First-principles data

sapphire (Al2O3), ruthenium at an interstitial site, charge +3, spin 1/2, about C1 symmetry, nucleus: O with 4 Al at 1.88 to 2.17 Å and 1 Ru at 2.05 Å, 2.05 Å from the atom with the most spin by HSE06 -> smallest-magnitude principal value of the ¹⁷O hyperfine tensor 4.00 MHz, ¹⁷O principal hyperfine coupling constant (middle by magnitude) 4.43 MHz, ¹⁷O HFC principal value Aii (greatest in magnitude) -10.1 MHz, core-polarization contribution to the ¹⁷O isotropic hyperfine coupling constant 2.67 MHz
monoclinic HfO2 (P21/c), Lu on Hf's site, charge +1, spin 1, about C1 symmetry, nucleus: O with 3 Hf at 2.05 to 2.15 Å, 2.66 Å from the atom with the most spin by HSE06 (remark: a lower, rearranged state exists) -> smallest-magnitude principal value of the ¹⁷O hyperfine tensor 0.12 MHz, ¹⁷O principal hyperfine coupling constant (middle by magnitude) 0.50 MHz, ¹⁷O HFC principal value Aii (greatest in magnitude) -16.4 MHz, core-polarization contribution to the ¹⁷O isotropic hyperfine coupling constant 4.76 MHz